DFT results

[r2SCAN] Nb₃TaVN₅ [Cm, monoclinic], +1% biaxial strain in the (001) plane: theoretical band-gap energy = 0.00 eV